Simulation summary

* Ir$_{8}$Ni$_{3}$ in C2/m: PET-OMat-S (machine-learned potential) lowest zone-center optical phonon frequency (negative if imaginary) 75.23 cm^-1
* Ag$_{2}$I$_{4}$BrCl in Pm: PET-OMAD-S+D3(BJ) (machine-learned potential) lowest zone-center optical phonon frequency (negative if imaginary) 22.17 cm^-1
* BaHfSb2O8 in P-3m1: PBEsol lowest zone-center optical phonon frequency (negative if imaginary) -72.19 cm^-1
* SrMg2NiF8 in P2/m: MACE-MPA-0 (machine-learned potential) lowest zone-center optical phonon frequency (negative if imaginary) 66.81 cm^-1
* InAl3N2As2 in Cmm2: PET-OMAD-S (machine-learned potential) (remark: doubtful: it relaxed to a cell whose proportions differ from the given one's by over 8%) lowest zone-center optical phonon frequency (negative if imaginary) 103.0 cm^-1
* Mn2FePtNi2 in P4mm: MACE-MPA-0 (machine-learned potential) lowest zone-center optical phonon frequency (negative if imaginary) 82.79 cm^-1
* Pb$_{2}$Cu$_{2}$ZnO$_{2}$S$_{2}$ in I4/mmm: MACE-MPA-0 (machine-learned potential) lowest zone-center optical phonon frequency (negative if imaginary) -61.75 cm^-1
* B$_{6}$NSb$_{5}$ in Pmm2: PBEsol lowest zone-center optical phonon frequency (negative if imaginary) -519.1 cm^-1
* Cr$_{3}$Pd$_{4}$ in I4/mmm: PET-OMat-S (machine-learned potential) lowest zone-center optical phonon frequency (negative if imaginary) -103.5 cm^-1
* Ca2GaTaO6 in I4/m: SevenNet-l3i5 (machine-learned potential) lowest zone-center optical phonon frequency (negative if imaginary) -132.4 cm^-1
* SnGeSi$_{4}$N$_{8}$ in I-4: PBEsol lowest zone-center optical phonon frequency (negative if imaginary) 141.3 cm^-1
* C$_{16}$H$_{6}$N$_{4}$O$_{4}$ in P2$_{1}$, at 6 GPa: r2SCAN+D3(BJ) lowest zone-center optical phonon frequency (negative if imaginary) 48.43 cm^-1
* hcp Ru in P63/mmc, +1.6% biaxial strain in the (0001) plane: CHGNet 0.3.0 (machine-learned potential) lowest zone-center optical phonon frequency (negative if imaginary) 97.49 cm^-1
* RbCuF6 in R-3: LDA lowest zone-center optical phonon frequency (negative if imaginary) 100.6 cm^-1
* AgBGe$_{4}$N$_{4}$ in P-43m: PBEsol lowest zone-center optical phonon frequency (negative if imaginary) -46.07 cm^-1, mean electronic dielectric constant ε$_{∞}$ 6.296, long-wavelength refractive index n$_{∞}$ averaged over polarisation directions 2.509, birefringence (n$_{e}$ − n$_{o}$) 0.000
* LaPtSn$_{2}$Si in I4mm: HSE06 lowest zone-center optical phonon frequency (negative if imaginary) 69.50 cm^-1
* Ru$_{6}$Al$_{5}$Si in Cmmm: PBEsol lowest zone-center optical phonon frequency (negative if imaginary) 122.9 cm^-1
* Fe$_{5}$Ir$_{4}$ in I4/mmm: PBEsol (remark: not the ground state) lowest zone-center optical phonon frequency (negative if imaginary) 112.6 cm^-1
* HfPd$_{4}$Al$_{3}$ in R-3m: PET-OMAD-S (machine-learned potential) lowest zone-center optical phonon frequency (negative if imaginary) 75.73 cm^-1
* Ti$_{3}$Te in Pm-3n: PBEsol lowest zone-center optical phonon frequency (negative if imaginary) 102.9 cm^-1
* ScInS2 in P63/mmc: PET-OMAD-S (machine-learned potential) lowest zone-center optical phonon frequency (negative if imaginary) 38.91 cm^-1
* YSc$_{2}$InN$_{4}$ in P2/m: MACE-MPA-0 (machine-learned potential) lowest zone-center optical phonon frequency (negative if imaginary) 112.7 cm^-1
* Pb$_{2}$SnSiP$_{4}$ in I-4: PET-OMat-S (machine-learned potential) lowest zone-center optical phonon frequency (negative if imaginary) 44.25 cm^-1
* V$_{2}$MoTiN$_{4}$ in P-6m2: MACE-MPA-0 (machine-learned potential) lowest zone-center optical phonon frequency (negative if imaginary) 120.8 cm^-1
* SrAu$_{2}$Zn$_{2}$ in P4/nmm: PBEsol lowest zone-center optical phonon frequency (negative if imaginary) 23.34 cm^-1
* Cs$_{3}$LiPd$_{2}$H$_{4}$ in Amm2: r2SCAN lowest zone-center optical phonon frequency (negative if imaginary) -231.1 cm^-1
* C3H3N3S3 in P-1, at 2 GPa: rVV10 lowest zone-center optical phonon frequency (negative if imaginary) 32.05 cm^-1
* La2Pd6In in P-3m1: SevenNet-0 (machine-learned potential) lowest zone-center optical phonon frequency (negative if imaginary) 58.80 cm^-1
* La$_{4}$Ni$_{8}$AgHgSb$_{6}$ in I-42m: SevenNet-0 (machine-learned potential) lowest zone-center optical phonon frequency (negative if imaginary) -38.51 cm^-1
* titanium orthosilicate in Cmmm: PBEsol lowest zone-center optical phonon frequency (negative if imaginary) 81.17 cm^-1
* BiAsSe$_{3}$ in R3m: rVV10 lowest zone-center optical phonon frequency (negative if imaginary) 32.18 cm^-1
* Zn$_{2}$SnGeO$_{6}$ in R3: SevenNet-l3i5 (machine-learned potential) lowest zone-center optical phonon frequency (negative if imaginary) 108.0 cm^-1